Calculated properties

When monoclinic NaO3 (P2_1) (P = 10 GPa) is calculated with r²SCAN (remark: doubtful: the cells may differ in a second way, such as a distortion that only some of them made, so their differences needn't come from the stated change), the theoretical density is 2.999 g/cm³ and the change in cell volume is -24.31 %. When trigonal MgO (P3m1) is calculated with r²SCAN, the theoretical density is 2.824 g/cm³, the average nearest-neighbor distance is 1.973 angstrom, the lattice parameter along the a axis is 3.256 angstrom, the unit cell dimension c is 15.48 angstrom and the average Mg-site bond length (4 nearest neighbors) is 1.975 angstrom. When MgO (periclase, Fm-3m) is measured, the density is 3.6 g/cm³ (specific gravity).